Calculated properties

the reaction Rh(cyclo[CH2CHCHCHCHCH])(EtCp)* → Rh(EtCp)* + cyclo[CH2CHCHCHCHCH]* on Rh(111) was studied in harmonic transition-state theory on optB88-vdW//rev-vdW-DF2 (remark: the same calculation in rev-vdW-DF2 missed its lab check on barriers; an adsorbate's ring lies on the surface, and has nearly left its metal; an earlier saddle may be higher), where its log10 of the forward rate constant in s⁻¹ (200 °C) equals 6.5, its log10 of the forward rate constant in s⁻¹ (300 °C) equals 7.6 and its log10 of the forward rate constant in s⁻¹ (400 °C) equals 8.4.